First-principles data

Compound; Space group; System; Method; Theoretical band gap [eV]; experimental value
Ti2NiAl; I4/mmm; (100) surface, 6.2 Å film; HSE06; 0.00; -
W6PtAl; Pm-3, #200; -; HSE06; 0.00; -
Hf2CrRh (110) surface; P4/mmm, #123; 6.8 Å thick; HSE06; 0.00; -
YNi2Zn4 (101) surface; I4/mmm, #139; 11.7 Å thick; HSE06; 0.00; -
Mo3WSe6S2; Cm; -; PBEsol+DMFT; 0.87; -
Ni2GaS3 (010) surface; Cc, #9; 10.8 Å thick; HSE06; 0.00; -
NbW; -; slab cut parallel to the (010) plane, t_film ≈ 11 Å, surface ∥ parent {100}_cubic, outermost W → Re; HSE06; 0.00; -
AlGa4NP4; P1, #1; -; HSE06; 2.35; -
Mg3BN3 (110) surface; P4/mmm, #123; 4.4 Å thick; LDA; 0.99; -
Pd2Au2Zn; Fmmm, #69; -; HSEsol; 0.00; -
tetragonal CeC2 (110) surface; I4/mmm, #139; 10.5 Å thick; HSE06; 0.00; bulk CeC2 (CaC2 type, I4/mmm): band gap = 0 eV (metallic, no gap)
VHfTaC3 (110) surface; I4mm, #107; 8.8 Å thick; HSE06; 0.00; -